r²SCAN+rVV10 gives Pd2CrO6 [P-1] (at 600 K) a median group velocity of heat-carrying phonons along the direction of highest thermal conductivity of 3.9 km/s and a median phonon scattering time for heat-carrying modes in the direction of best heat conduction of 3.1 ps.